r²SCAN+rVV10 gives Ba3Ca3As4P2 (R32) a hole effective mass mh* harmonically averaged over directions of 0.699 m_0.
DFT-HSE06 predicts that Cu2SiSeTe2 (Cmc21) has a computed minimum direct energy gap of 1.362 eV.